According to HSE06 on r²SCAN geometries, an O atom (bonded to 4 Zn; 2.57 Å from the defect) at interstitial H (charge -1; as H on metal; nearest metals Zn at 1.6 Å, Zn at 1.7 Å, Zn at 2.9 Å, Zn at 3.2 Å and Zn at 3.2 Å) in amorphous In-Zn-O with In:Zn = 1:5 (remark: such values missed their lab check; a learned potential made the glass; usually not the lowest form at this charge; includes a lasting rearrangement of the glass) has a ¹⁷O QCC (C_Q) of 2.26 MHz.
According to HSE, a Pt_{i} center in GaSb has a Pt–Ga nearest-neighbour bond length for charge 0 of 2.53 Å.
At the ωB97X-D3(BJ) level, the gas-phase reaction Ti(N(CH3)2)4 + cyclo[NHSiH2NHSiH2] → Ti(NHSiH2NHSiH2N(CH3)2)(N(CH3)2)3 (second reactant: a molecular model of a silazane ring of two Si; surface modeled: silicon nitride) shows a reacting Ti-N bond length in reactant 1 of 1.90 Å, a Ti–N Mayer bond order in the first reactant (reacting bond) of 0.96 and a Hirshfeld charge q_Ti in reactant 1 of 0.51 e.
According to GGA-PBEsol, an adsorbed Cu monomer at a type-B step (triangular microfacet) on Zr(0001) has an E_step − E_terrace (adatom at the lower step edge) of -0.453 eV.
At the harmonic transition-state theory on RPBE//rev-vdW-DF2 level, the reaction Hf(CH3O)(MeCp)2N* + H* → Hf(MeCp)2N* + CH3OH* on Hf/N-terminated HfN(100) (remark: a much lower path may exist) shows a log10 of the forward rate constant in s⁻¹ at 200 °C, per site at unit coverages of -21.5, a log10 of the forward rate constant in s⁻¹ at 300 °C, per site at unit coverages of -15.5 and a log10 of the forward rate constant in s⁻¹ at 400 °C, per site at unit coverages of -11.3.
At the r²SCAN level, an In atom (bonded to 7 O; to 6 O without the defect; 2.60 Å from the defect) at interstitial H (charge -1; as a hydroxyl; nearest metals In at 2.6 Å, In at 2.7 Å, In at 2.8 Å, In at 2.8 Å and In at 2.9 Å) in amorphous In2O3 (remark: not checked against measurements; a learned potential made the glass; metals trap two of the electrons, and in HSE06 such forms are almost never as stable as charge +1; includes a lasting rearrangement of the glass; without the cell's charged background, about 0.2 eV higher per unit of positive charge; with the core hole its sign may differ) shows a ΔEB(In 1s, initial state) with respect to the pristine-film In average of -0.01 eV and an initial-state contribution to the In 1s binding energy shift, referenced to the same atom with no defect present of 0.06 eV.
At the r²SCAN on HSE06 geometries level, the V_{O}–Al_{Hf} pair in HfO2 in Pca2_1, #29 (charge +2, spin 1/2, on the O site with 4 Hf at a mean 2.18 Å, about C1 symmetry, nucleus: O with 1 Al at 1.93 Å and 2 Hf at 2.32 to 2.50 Å, with the most spin) (remark: the electron may be partly the host's own; in a test radical the isotropic part was over 25% off the all-electron value) shows a ¹⁷O Fermi contact term of -87.3 MHz and an A_dip(¹⁷O) (A∥ = A_iso + 2A_dip) of -106 MHz.
At the r²SCAN+rVV10 level, the initially clean (100) surface of cubic TaN after 2.6 N per nm² were each replaced by 2 O (0.77 nm^2 surface supercell) (remark: a rebuilt layer, which a real surface needn't reach; r2SCAN+rVV10's magnetism here may be an artefact; the starting surface has a lower form) shows an average Bader charge, before surface modification, on surface Ta atoms that receive 1 added O of 1.90 e, an average Bader charge on surface Ta atoms with 1 added O, after surface modification of 2.21 e, an avg. Ta-N back bond length, surface before modification, intact bonds, surface Ta with 1 added O of 2.192 Å and a dbb(Ta–N), mean over intact back bonds, after modification, surface Ta bonded to 1 added O of 2.066 Å.